Simulation summary

compound; system; theory; remark; C_Q(¹⁷O) [MHz]
a-InGaZnO4 (low density, 5.53 g/cc); O atom (bonded to 1 In and 1 Ga at 1.80 to 2.01 Å), defect-free, quenched sample 4; LAK on r2SCAN geometries; "such values missed their lab check; a learned potential made the glass"; 5.21